Calculated properties

| formula | symmetry | system | measured | method | remark | result |
|---|---|---|---|---|---|---|
| LiN4Nb2Ta | #58 | - | - | DFT (r2SCAN) | - | formation energy -1.4 eV/atom |
| Ca2Fe2N5Ta | #58 | - | - | DFT (r2SCAN) | - | formation energy -0.8 eV/atom |
| (210)-oriented BaGeTe4Tl2 surface | #114 | - | - | DFT (r2SCAN) | perhaps lowered by a distortion | surface energy 0.2 J/m2 |
| zinc thiogallate | #227 | - | - | DFT (r2SCAN) | - | net magnetic moment 0.0 μB/atom |
| gallium vanadate | #82 | - | - | DFT (r2SCAN) | the magnetic order is undecided | net magnetic moment 0.0 μB/atom |
| MnSiO4 | I41md | - | - | hybrid DFT (HSE06) | - | net magnetic moment 0.0 μB/atom |
| In2Si | #63 | - | - | DFT (r2SCAN) | - | density 5.24 g/cm³; energy above competing phases 156 meV/atom; cohesive energy 3.00 eV/atom; states at Fermi level 0.41 per eV per atom |
| Ag2CdGeSe2Te2 | #5 | - | - | hybrid DFT (HSE06) | - | calculated least direct gap 0.79 eV |
| AlBiNi2O6 | #74 | - | - | r²SCAN+U+rVV10 | - | volume 12 Å³/atom |
| Bi3Ca3Rh | #71 | - | - | DFT (r2SCAN) | - | calculated band gap 0.0 eV |
| CuO2Pd | #25 | - | - | DFT (r2SCAN) | - | volume 12 Å³/atom |
| Se5V3 | #15 | - | - | r²SCAN+rVV10 | - | volume 20 Å³/atom |
| In5SrV3 | #2 | - | - | DFT (r2SCAN) | - | formation energy -0.2 eV/atom |
| C8Co2CuTi8 | #67 | - | - | DFT (r2SCAN) | - | shear modulus 145 GPa; Young's modulus 359 GPa |
| B2Os5ScTa2 | #127 | - | - | DFT (r2SCAN) | - | volume 14 Å³/atom |
| Dy2MgS4 | C2/m | - | Dy2MgS4 (monoclinic): band gap = 2.38 eV (single crystal) | hybrid DFT (HSE06) | 4f levels left out | calculated band gap 1.6 eV |
| Y3Fe4Rh2Si6 | I4/mmm | - | - | DFT (r2SCAN) | - | largest atomic moment 2.63 μB; magnetisation 0.49 T; size of the spin polarisation at Fermi level 20 %; lead of parallel spins over the best other order 7.1 meV per magnetic atom |
| LiSi3BO8 | P1 | - | - | G₀W₀@r²SCAN, before the exciton | - | calculated band gap by G0W0, before the exciton 8.97 eV |
| Ga2O4SnV | #2 | - | - | r²SCAN+U+rVV10 | - | density 5.94 g/cm³; energy above competing phases 63 meV/atom; states at Fermi level 0.07 per eV per atom |
| HgSe | P42/mnm | - | - | r²SCAN+rVV10 | - | net magnetic moment 0.0 μB/atom |
| AlO(NO3) | Pca21 | - | - | r²SCAN+rVV10 | - | calculated band gap 4.3 eV |
| S6Si2Zr | #14 | - | - | r²SCAN+rVV10 | - | net magnetic moment 0.0 μB/atom |
| FeAlSi | P4/nmm | - | - | DFT (r2SCAN) | - | volume 13 Å³/atom |
| Cu19Pd7Pt6 | #123 | - | - | DFT (r2SCAN) | - | formation energy -0.1 eV/atom |
| AuGaHfO3 | #61 | - | - | DFT (r2SCAN) | - | net magnetic moment 0.0 μB/atom |
| Bi6Ca5Cl6NiO12 | #6 | - | - | r²SCAN+rVV10 | - | volume 19 Å³/atom |
| MgNb2Se4 | Pnnm | no spin | - | r²SCAN+rVV10 | - | calculated least direct gap 0.94 eV |
| BaHfTe2 | #63 | - | - | DFT (r2SCAN) | the magnetic order is undecided | largest atomic moment 0.12 μB; magnetisation 0.00 T; size of the spin polarisation at Fermi level 4 % |
| Fe2ZnAl | I4/mmm | - | - | DFT (r2SCAN) | - | net magnetic moment 0.0 μB/atom |
| NiV2O5 | P-1 | - | - | r²SCAN+U | - | calculated least direct gap 1.05 eV |
| MnRe4V3 | #229 | - | - | DFT (r2SCAN) | - | net magnetic moment 0.3 μB/atom |
| Cr2GeZn | #140 | - | - | DFT (r2SCAN) | - | net magnetic moment 0.0 μB/atom |